Calculations on a (001)-oriented slab of ZrGa2Al3 (slab thickness of about 12 Å, indexed in the ordered cell, Al atoms nearest the surface replaced with In) with GGA-PBEsol yield a work function of 4.01 eV.
Calculations on In6N2AsPSb2 (space group Cm) with GGA-PBEsol yield a ρ of 5.933 g/cm^3, a mean nearest-neighbour (NN) spacing of 2.419 angstrom, an a-axis lattice constant of 22.09 angstrom, a b-axis length of 4.065 angstrom, a lattice constant c of 7.003 angstrom and a cell angle beta (conventional cell) of 108.3 °.
With HSE, we obtain for PdFe3CuNi2 (space group P1) a DOS near EF (about ±0.4 eV) of 0.289 states/eV per atom, a DOS spin polarization near EF of -25.99 % and a largest single-site spin moment (m_max) of 3.368 μ_B.
Calculations on a free-standing 2D crystal of VTaCSe2 with SCAN (remark: doubtful) yield a work function of 4.92 eV.
With r2SCAN+D4, we obtain for Ba2AuN2(010) surface (space group C2/c) (6.4 Å thick layer) a surface formation energy of 0.62 J/m^2.
Calculations on Ba_Sr in Sr2CoPdN (space group P4/mmm) (1 out of 12) with HSE yield a DOS near EF (about ±0.4 eV) of 0.315 states/eV per atom.
With vdW-DF-cx, we obtain for Y2HfRh2(100) surface (space group P4/mbm) (13.9 Å thick layer) a calculated band gap Eg of 0.00 eV.
Calculations on Sr6SiGeN6 (space group R3) with r²SCAN yield a ρ of 4.526 g/cm^3, a mean nearest-neighbour (NN) spacing of 2.162 angstrom, an a-axis lattice constant of 9.627 angstrom, a lattice constant c of 9.743 angstrom, an average bond length from Ge to its 3 closest atoms of 1.946 angstrom and an average bond length from Si to its 3 closest atoms of 1.767 angstrom.
With HSE, we obtain for a neutral As-on-P antisite (next to 4 Al) in GaAl3P2As2 (space group P3m1) (32-atom cell, from the pure elements) (remark: doubtful: it includes the strain energy of another functional's geometry) an energy of formation of 0.22 eV.
With r2SCAN+D3(BJ)-ATM, we obtain for Ta4MoWO12 (space group C2/m) a net magnetic moment μ of 0.22 μB/atom.
With GGA-PBEsol, we obtain for Cu4Al3 (space group R3m) (remark: doubtful) a DOS near EF (about ±0.4 eV) of 0.275 states/eV per atom.
Calculations on Ag_Se^0 (next to 1 Ag and 3 Mo) in Chevrel-phase Mo6AgSe8 (pure-element reservoirs, 30-atom supercell) with r²SCAN yield an energy of formation of 2.57 eV.
Calculations on Ti5In3 (space group P63/mcm) with r2SCAN+SOC yield a DOS near EF (about ±0.4 eV) of 1.073 states/eV per atom.
With r²SCAN, we obtain for PdNiZnIn(110) surface (space group F-43m) (6.5 Å thick layer) a DOS near EF (about ±0.2 eV) of 0.488 states/eV per atom.
With r²SCAN, we obtain for a neutral Cl vacancy in a sheet of LaH2Cl (72-atom cell) a thickness between the outermost atoms of 7.121 angstrom, an avg. 1NN radial relaxation around the defect (+ outward, − inward) of -0.021 angstrom and a maximum host-atom displacement Δr_max of 0.070 angstrom.
With HISS, we obtain for W_Mo (next to 4 S and 2 Te) in a sheet of Mo2S3Te (1 out of 12) (remark: doubtful) an ionization potential (IP) of 6.66 eV.